| compound | symmetry | system | functional | remark | result |
|---|---|---|---|---|---|
| diffusion of the pair of substitutional Fe and a vacancy on Ti sites along the Σ13 (510)[001] symmetric tilt grain boundary in rock-salt TiN | - | - | RPBE | not checked against measurements | ΔE_m ([001]) 2.53 eV; ΔE_m ([15̄0]) 3.38 eV; lowest activation energy for migration along the boundary minus that in the bulk -0.25 eV; migration barrier in the easiest direction minus the bulk's, plus the segregation energy -1.18 eV |
| Ni2Si | Pnma | Sc migration by the vacancy mechanism, on Ni's site, paired with a vacancy of Ni, axes b < a < c | RPBE on r²SCAN geometries | not checked against measurements; activation energies built on it missed their lab check | migration barrier E_m (∥ [100]) 1.76 eV; upper bound on the migration barrier within the (001) plane 1.90 eV; upper bound on the migration barrier for three-dimensional diffusion 2.05 eV; highest saddle-point energy for solute jumps, relative to the most stable solute–vacancy pair 1.90 eV |
| titanium diboride | #191 | vanadium diffusion by exchange with a vacancy, substitutional on the Ti site, paired with V_Ti | r²SCAN | not checked against measurements; activation energies built on it missed their lab check | in-plane migration barrier, (001) plane 6.00 eV; upper bound on the migration barrier for three-dimensional diffusion 8.82 eV; highest saddle-point energy for solute jumps, relative to the most stable solute–vacancy pair 6.00 eV |
| Al₃Ni₂ | #164 | Y diffusion by exchange with a vacancy, substitutional on the Al site, paired with V_Al | RPBE on r²SCAN geometries | not checked against measurements; activation energies built on it missed their lab check | in-plane migration barrier, (001) plane 2.36 eV; upper bound on the migration barrier for three-dimensional diffusion 2.67 eV; highest saddle-point energy for solute jumps, relative to the most stable solute–vacancy pair 2.36 eV |
| diffusion of the pair of substitutional Si and a vacancy on Al sites in bulk Al3Sc | - | - | RPBE | the same calculation in r2SCAN missed its lab check | migration energy barrier 0.99 eV |
| ZrSiO4 | I41/amd | Cl migration by the vacancy mechanism, path: the lowest for long-range travel, on O's site, paired with a vacancy of O, charge +1 | r²SCAN | not checked against measurements | E_m 4.09 eV; ΔV_m (> 0 if the migration barrier rises under compression) 0.1 Å^3; slope of migration energy vs. tensile biaxial strain in the (001) plane -41 meV/%; lowest (signed) strain coefficient of the migration energy among orientations, under uniaxial tension along [100] -137 meV/%; maximum strain derivative of the migration barrier over orientations, uniaxial stress along [100] (tensile strain positive) 98 meV/% |
| diffusion of the Al self-interstitial along the (01-12) twin boundary in corundum Al2O3 | - | charge +3 | GGA-PBEsol | the same calculation in r2SCAN missed its lab check; no finite-size charge correction | ΔE_m ([21̄1̄0]) 2.69 eV; ΔE_m ([011̄1̄]) 2.13 eV; lowest activation energy for migration along the boundary minus that in the bulk 0.78 eV |
| palladium silicide | #189 | Co diffusion by exchange with a vacancy, substitutional on the Pd site, paired with V_Pd | r²SCAN | not checked against measurements; a lower path may be missing; activation energies built on it missed their lab check | in-plane migration barrier, (001) plane 1.08 eV; upper bound on the migration barrier for three-dimensional diffusion 1.13 eV; highest saddle-point energy for solute jumps, relative to the most stable solute–vacancy pair 1.07 eV |
| diffusion of the Cu vacancy along the coincidence interface of Al-terminated θ-CuAl2(001) with Ti(0001) | - | matched at 3:15 surface cells, rotated by 15°, Ti strained by 0.1% and -3.6% | r²SCAN | this method missed its lab check; an idealized interface; metastable, as the host can rebuild around the defect; the host has moments that may be an artifact; not relaxed in its magnetic state; the interface was relaxed in a higher electronic state | ΔE_m ([010]) 1.76 eV; ΔE_m ([1̄00]) 1.76 eV; lowest activation energy for migration along the boundary minus that in the bulk 0.92 eV; migration barrier in the easiest direction minus the bulk's, plus the segregation energy 0.47 eV |
| diffusion of the pair of substitutional B and a vacancy on Si sites along the (114)[1-10] symmetric tilt grain boundary in C11b WSi2 | - | - | r²SCAN | not checked against measurements | ΔE_m ([11̄0]) 1.24 eV; ΔE_m ([221̄]) 2.60 eV; lowest activation energy for migration along the boundary minus that in the bulk 0.54 eV; migration barrier in the easiest direction minus the bulk's, plus the segregation energy -2.43 eV |
| vacancy diffusion on the Ta sublattice along the (0001) twin boundary of WC-type TaN | - | - | GGA-PBEsol | not checked against measurements | ΔE_m ([112̄0]) 3.73 eV; ΔE_m ([1̄100]) 3.73 eV; lowest activation energy for migration along the boundary minus that in the bulk 1.85 eV; migration barrier in the easiest direction minus the bulk's, plus the segregation energy 0.75 eV |
| niobium nitride | #187 | Ta interstitial migration | PBEsol on r²SCAN geometries | not checked against measurements; the whole cell distorts, so it may depend on the cell's size; a lower path may be missing | migration barrier E_m (∥ [001]) 2.77 eV; migration energy for three-dimensional diffusion 2.82 eV; solution energy at the highest saddle point, relative to bulk Ta 14.08 eV |
| ruthenium aluminide | #221 | Cr diffusion by exchange with a vacancy, substitutional on the Al site, paired with V_Al | RPBE on r²SCAN geometries | not checked against measurements; activation energies built on it missed their lab check | migration energy for three-dimensional diffusion 3.22 eV; highest saddle-point energy for solute jumps, relative to the most stable solute–vacancy pair 3.22 eV |
| platinum dialuminide | #225 | Sb diffusion by exchange with a vacancy, substitutional on the Al site, paired with V_Al | r²SCAN | not checked against measurements; activation energies built on it missed their lab check | migration energy for three-dimensional diffusion 1.44 eV; highest saddle-point energy for solute jumps, relative to the most stable solute–vacancy pair 1.44 eV |
| NbSi2 | P6222 | Mn migration by the interstitial mechanism | PBEsol on r²SCAN geometries | not checked against measurements | migration barrier E_m (∥ [001]) 1.92 eV; migration energy for three-dimensional diffusion 2.36 eV; solution energy at the highest saddle point, relative to bulk Mn 3.80 eV |
| diffusion of the pair of substitutional Mn and a vacancy on Si sites in bulk C11b MoSi2 | - | - | GGA-PBEsol | not checked against measurements | migration energy barrier 0.70 eV |
| hexagonal La2O3 | P-3m1 | Co migration by the interstitial mechanism, path: the lowest for long-range travel within one plane, charge +1 | HSE | not checked against measurements | E_m 1.02 eV; ΔV_m (> 0 if the migration barrier rises under compression) 14.4 Å^3 |
| diffusion of the interstitial N along the coincidence interface of tetragonal MoSi2(110) with Ti-terminated TiN(111) | - | matched at 4:9 surface cells, rotated by 0.1°, TiN strained by 0.9% and 0.6% | RPBE | the same calculation in r2SCAN missed its lab check; an idealized interface | ΔE_m ([1̄11]) 1.77 eV; migration energy in the plane, orthogonal to [1̄11] 1.77 eV; lowest activation energy for migration along the boundary minus that in the bulk 0.90 eV; migration barrier in the easiest direction minus the bulk's, plus the segregation energy -2.45 eV |
| ZrC | Fm-3m | Si migration by the interstitial mechanism | HSE06 on r²SCAN geometries | not checked against measurements; a hybrid on so coarse a k-mesh is unreliable in a metal | migration energy for three-dimensional diffusion 2.55 eV |
| Ta2AlC | P63/mmc | Sb migration by the interstitial mechanism | optB86b-vdW on r²SCAN geometries | not checked against measurements | in-plane migration barrier, (001) plane 1.19 eV; upper bound on the migration barrier for three-dimensional diffusion 8.55 eV; solution energy at the highest saddle point, relative to bulk Sb 4.22 eV |
| niobium | #229 | He interstitial migration, path: the lowest for long-range travel | RPBE | an unconfirmed saddle | E_m 0.08 eV |
| nickel disilicide | #225 | Sn interstitial migration | r²SCAN | not checked against measurements | migration energy for three-dimensional diffusion 2.03 eV; solution energy at the highest saddle point, relative to bulk Sn 7.82 eV |
| NbAl3 | I4/mmm | Mg migration by the vacancy mechanism, on Al's site, paired with a vacancy of Al | PBEsol on r²SCAN geometries | not checked against measurements; activation energies built on it missed their lab check | in-plane migration barrier, (001) plane 0.96 eV; upper bound on the migration barrier for three-dimensional diffusion 1.40 eV; highest saddle-point energy for solute jumps, relative to the most stable solute–vacancy pair 0.76 eV |
| rhodium aluminide | #221 | W diffusion by exchange with a vacancy, substitutional on the Al site, paired with V_Al | optB86b-vdW on r²SCAN geometries | not checked against measurements; activation energies built on it missed their lab check | migration energy for three-dimensional diffusion 3.37 eV; highest saddle-point energy for solute jumps, relative to the most stable solute–vacancy pair 3.37 eV |